| Compound | Space group | System | Method | Remark | Result |
|---|---|---|---|---|---|
| As1 Cu1 K2 P1 Rb3 | R3m | - | optB88-vdW | doubtful | hole effective mass mh* harmonically averaged over directions 1.388 m_e |
| Ca2 O5 S1 Ti2 | Fmm2 | - | r2SCAN meta-GGA | - | hole effective mass mh* harmonically averaged over directions 2.943 m_e |
| O1 Po1 Sr2 | P4/nmm | - | mTASK | - | hole effective mass mh* harmonically averaged over directions 0.819 m_e |
| Al1 Ba1 Ga1 O4 | P63 | - | r2SCAN meta-GGA | doubtful | hole effective mass mh* harmonically averaged over directions 2.488 m_e |
| Pt2 S2 Se4 Zr1 | Cm | nanosheet, 2 layers thick | optB88-vdW | - | hole effective mass mh* harmonically averaged over directions 3.151 m_e |
| La2Y3SbO8I2 | I4mm | - | r2SCAN meta-GGA | - | hole effective mass mh* harmonically averaged over directions 2.698 m_e; alloy formation enthalpy from the P4/mmm parent compounds LaY2O4I and LaSb2O4I -36.29 meV/atom |
| Zn2ZrF8 | C2/m | - | r2SCAN meta-GGA | - | hole effective mass mh* harmonically averaged over directions 2.636 m_e |
| Cl6 I1 Rb1 | R-3m | - | SCAN | - | hole effective mass mh* harmonically averaged over directions 0.657 m_e |
| AlInGa3P5 | Cm | - | r2SCAN meta-GGA | - | hole effective mass mh* harmonically averaged over directions 0.252 m_e; alloy formation enthalpy from the Imm2 parent compounds In2Ga3P5 and Al2Ga3P5 2.254 meV/atom |
| Hf1 N2 Zn1 | I-42d | - | DFT (PBEsol) | doubtful | hole effective mass mh* harmonically averaged over directions 1.370 m_e |
| Cd2 Mg2 Se3 Te1 | R3m | - | BEEF-vdW | - | hole effective mass mh* harmonically averaged over directions 0.326 m_e |
| As4 Ge1 Mg1 Si1 Zn1 | I-4 | - | HSE06 hybrid DFT | - | hole effective mass mh* harmonically averaged over directions 0.223 m_e; alloy formation enthalpy from the I-4 parent compounds Zn2GeSiAs4 and Mg2GeSiAs4 11.87 meV/atom |
| Hg2 Mg1 S3 | Cmc21 | - | LAK | - | hole effective mass mh* harmonically averaged over directions 0.454 m_e |
| Cu2 S2 Se2 Si1 Zn1 | P1 | - | AM05 | - | hole effective mass mh* harmonically averaged over directions 0.414 m_e |
| ordered In0.5Ga0.5Se | Pmma | nanosheet, 1 ML | rVV10 | doubtful | hole effective mass mh* harmonically averaged over directions 3.876 m_e |
| Hg4 O8 Sr1 Zn3 | R-3m | - | DFT (PBEsol) | - | hole effective mass mh* harmonically averaged over directions 1.231 m_e; Voigt–Reuss–Hill shear modulus 19.14 GPa; modulus of elasticity (Hill average) 53.86 GPa; single-crystal elastic constant C11 118.0 GPa; single-crystal elastic constant C12 55.75 GPa; single-crystal elastic constant C13 73.12 GPa |
| B1 F6 In1 Sr1 | P1 | nanosheet, 1 ML | vdW-DF | doubtful | hole effective mass mh* harmonically averaged over directions 1.905 m_e |
| Cu2 Li1 S2 Se2 Ta1 | P2 | - | WC | doubtful | hole effective mass mh* harmonically averaged over directions 0.780 m_e |
| Cd1 Pb1 S3 Sn1 | P3m1 | - | r2SCAN+rVV10 | - | hole effective mass mh* harmonically averaged over directions 0.450 m_e |
| In1 S3 Si1 | C2/m | - | mTASK | doubtful | hole effective mass mh* harmonically averaged over directions 1.307 m_e |
| Ir4 N5 P3 | P1 | - | TPSS | doubtful | hole effective mass mh* harmonically averaged over directions 0.431 m_e |
| Cd1 Hg2 Te5 Zn2 | C2 | - | DFT (PBEsol) | doubtful: the gap is so narrow that the bands may be inverted | hole effective mass mh* harmonically averaged over directions 0.060 m_e |
| Br1 Cs2 I3 Sn1 | Immm | - | r2SCAN+D3(BJ) | - | hole effective mass mh* harmonically averaged over directions 0.142 m_e |
| C1 O3 Sr1 | Ama2 | - | DFT-LDA | doubtful | hole effective mass mh* harmonically averaged over directions 3.572 m_e |
| Ga6 P1 Sb5 | C2 | - | r2SCAN meta-GGA | - | hole effective mass mh* harmonically averaged over directions 0.082 m_e |
| Cu4 O4 S1 Se3 Y4 | I4mm | - | HSE06 hybrid DFT | - | hole effective mass mh* harmonically averaged over directions 0.611 m_e; alloy formation enthalpy from the P4/nmm parent compounds YCuOSe and YCuOS 1.908 meV/atom |
| B1 Cu1 S1 Te1 | I212121 | - | r2SCAN meta-GGA | - | hole effective mass mh* harmonically averaged over directions 0.383 m_e; Voigt–Reuss–Hill shear modulus 46.66 GPa; modulus of elasticity (Hill average) 118.9 GPa; Hill-averaged Poisson ratio 0.274; polycrystalline longitudinal sound velocity 5.213 km/s; aggregate shear-wave velocity VS 2.908 km/s |
| As1 Ca2 Li8 P3 | Pm | - | DFT (PBEsol) | - | hole effective mass mh* harmonically averaged over directions 0.379 m_e; alloy formation enthalpy from the R-3m parent compounds CaLi4P2 and CaLi4As2 1.808 meV/atom |
| Cd1 Fr1 P1 | P4/nmm | - | mBEEF | - | hole effective mass mh* harmonically averaged over directions 0.606 m_e |
| Ta4Ru2NiPdSn4 | I-4 | - | r2SCAN meta-GGA | - | hole effective mass mh* harmonically averaged over directions 0.549 m_e; Voigt–Reuss–Hill shear modulus 75.26 GPa; modulus of elasticity (Hill average) 197.0 GPa; alloy formation enthalpy from the I-42d parent compounds Ta2RuNiSn2 and Ta2RuPdSn2 2.756 meV/atom; Hill-averaged Poisson ratio 0.308; polycrystalline longitudinal sound velocity 4.906 km/s |
| O1 Se3 Si2 | C2/m | - | r2SCAN+D3(BJ) | - | hole effective mass mh* harmonically averaged over directions 1.724 m_e |
| Br3 Cl1 Ge1 Rb2 | Immm | - | r2SCAN meta-GGA | - | hole effective mass mh* harmonically averaged over directions 0.169 m_e |